We ran LAK on r2SCAN geometries on an O atom (bonded to 3 In and 1 Ga; 2.75 Å from the defect) at an O vacancy (charge 0; the missing O was bonded to 3 In and 1 Zn; nearest metals Zn at 1.8 Å, In at 1.9 Å, In at 2.1 Å, In at 2.2 Å and In at 3.6 Å) in amorphous In-Ga-Zn-O (In:Ga:Zn = 2:1:1) (remark: such values missed their lab check; a learned potential made the glass; includes a lasting rearrangement of the glass) and found that its C_Q (e²qQ/h) of ¹⁷O is -2.65 MHz.
When an O atom (bonded to 1 In and 2 Ga; 3.34 Å from the defect) at interstitial H (charge -1; as a hydroxyl; nearest metals Ga at 2.5 Å, Ga at 2.7 Å, In at 2.8 Å, In at 3.0 Å and Ga at 3.2 Å) in amorphous In-Ga-Zn-O (In:Ga:Zn = 2:3:1) is calculated with r2SCAN meta-GGA (remark: such values missed their lab check; a learned potential made the glass; it may ionize in a larger cell; metals trap two of the electrons, and in HSE06 such forms are almost never as stable as charge +1), the C_Q (e²qQ/h) of ¹⁷O is 4.20 MHz and the asymmetry parameter of the nuclear quadrupole interaction is 0.51.
When an O atom (bonded to 4 In at 2.05 to 2.29 Å) in a-InGaZnO₄ (cooling rate 3 K/ps) (defect-free, quenched sample 4) is calculated with r2SCAN with semicore states (remark: such values missed their lab check; a learned potential made the glass), the C_Q (e²qQ/h) of ¹⁷O is -1.57 MHz.
When an O atom (bonded to 2 In and 2 Ga; 3.20 Å from the defect) at interstitial H (charge -1; as H on metal; nearest metals Ga at 1.7 Å, In at 2.0 Å, Ga at 3.1 Å, Ga at 3.2 Å and Ga at 3.2 Å) in indium gallium oxide (amorphous, 1 In per 5 Ga) is calculated with r2SCAN meta-GGA (remark: such values missed their lab check; a learned potential made the glass; usually not the lowest form at this charge; includes a lasting rearrangement of the glass), the C_Q (e²qQ/h) of ¹⁷O is -4.19 MHz and the asymmetry parameter of the nuclear quadrupole interaction is 0.81.
When an O atom (bonded to 1 In and 2 Ga; to 1 In and 3 Ga without the defect; 3.13 Å from the defect) at interstitial H (charge +1; as a hydroxyl; nearest metals In at 2.7 Å, Ga at 2.9 Å, In at 2.9 Å, Ga at 3.2 Å and Ga at 3.3 Å) in amorphous In-Ga-Zn-O (In:Ga:Zn = 1:2:1) is calculated with r2SCAN meta-GGA (remark: such values missed their lab check; a learned potential made the glass; includes a lasting rearrangement of the glass), the C_Q (e²qQ/h) of ¹⁷O is 5.14 MHz and the asymmetry parameter of the nuclear quadrupole interaction is 0.80.
We ran r2SCAN meta-GGA on an O atom (bonded to 1 Ga and 3 Zn; 3.64 Å from the defect) at an O vacancy (charge 0; the missing O was bonded to 2 In and 1 Ga; nearest metals Ga at 1.5 Å, In at 1.8 Å, In at 2.5 Å, Ga at 3.4 Å and Zn at 3.5 Å) in amorphous In-Ga-Zn oxide (In:Ga:Zn = 3:1:2) (remark: such values missed their lab check; a learned potential made the glass) and found that its C_Q (e²qQ/h) of ¹⁷O is 0.91 MHz and its asymmetry parameter of the nuclear quadrupole interaction is 0.44.
When an O atom (bonded to 1 In and 3 Zn; 3.47 Å from the defect) at an O vacancy (charge 0; the missing O was bonded to 1 In and 3 Zn; nearest metals Zn at 1.7 Å, Zn at 1.8 Å, In at 2.0 Å, Zn at 2.4 Å and In at 3.3 Å) in indium zinc oxide (amorphous, 1 In per 3 Zn) is calculated with HSE06 on r2SCAN geometries (remark: such values missed their lab check; a learned potential made the glass), the C_Q (e²qQ/h) of ¹⁷O is -1.75 MHz.
We ran HSE06 on r2SCAN geometries on an O atom (bonded to 1 In and 2 Ga at 1.90 to 2.06 Å) in amorphous In-Ga oxide (In:Ga = 2:1) (defect-free, quenched sample 2) (remark: such values missed their lab check; a learned potential made the glass) and found that its C_Q (e²qQ/h) of ¹⁷O is 4.88 MHz.